| Formula | Space group | Case | Method | Remark | Calculated band gap [eV] | measured |
|---|---|---|---|---|---|---|
| Ag-Al compound Ag₂Al₅ | C2/m | at the lattice parameters of Co₂Al₅ | HSE | - | 0.00 | - |
| Mo2RhAl | P4/mmm | - | vdW-DF2 | - | 0.00 | - |
| HfSn₂S₅Se | P3m1 | - | HSE06+D3(BJ) | - | 1.39 | - |
| Y-Co-In-Ga compound Y₄Co₄InGa | C2/m | - | HSE | doubtful: it relaxed to a cell whose proportions differ from the given one's by over 8% | 0.00 | - |
| gold oxide Au₃O | P3̄1m | - | HSE | - | 0.00 | - |
| SiSn | Pmm2 | - | HISS | - | 1.11 | - |
| Co5PtCu6 | P-62m | - | r²SCAN | - | 0.00 | - |
| indium gallium antimonide InGa₂Sb₃ | P6₃mc | - | HSE | - | 0.25 | - |
| Na2PbHgCl6 | R3 | -1.5% uniaxial strain along [1-100] | HSE | - | 3.35 | - |
| palladium gold oxide PdAuO₂ | R3̄m | - | HSE12 | - | 0.00 | - |
| silver copper aluminum sulfide AgCuAl₂S₄ | I4̄ | - | HSE | - | 3.04 | - |
| LuNi₂B₂C | I4/mmm | [001] axis strained uniaxially by +1% | HSE | - | 0.00 | unstrained LuNi2B2C (I4/mmm): band gap = 0 eV (a metal, no gap) |